The (111) surface of TiFeOs2Al2 [Cmmm] was studied in DFT-r2SCAN, where its surface energy per unit area equals 2.43 J m⁻².

LiBaAl3N4 [I41/a] was studied in an estimate of Ce³⁺'s light (r2SCAN+U ΔSCF and a learned potential's force constants, scaled to measurement), where its predicted energy of the 5d–4f luminescence of Ce³⁺ equals 2.18 eV.

Within r2SCAN+rVV10, Li4Ho3ScTe8 [P-3m1] (remark: 4f moments left out) is found to have a magnetic moment of 0.00 μB per atom.

Within the study of doping limits (r2SCAN+rVV10, against HSE06's band edges), Nb2SiTe4 [P21/c] is found to have a p-type doping limit above the VBM of -1.13 eV and an n-type Fermi-level pinning position below the conduction band edge of -0.64 eV.

Within r2SCAN+rVV10, the (0001) surface of ThZnAsN [R-3m] (against: TiO2) is found to have a semilocal ionization energy of 4.66 eV and an electron affinity (semilocal DFT) of 3.71 eV.

Within DFT-r2SCAN, the (110) surface of Hf5TiC6 [P4/mmm] is found to have a work function of 4.18 eV.

ScGe2 [Cmcm] was studied in DFT-PBEsol, where its G equals 64 GPa and its E-modulus equals 156 GPa.

HgSiS3 [Pnma] was studied in DFT-r2SCAN, where its magnetic moment equals 0.00 μB per atom.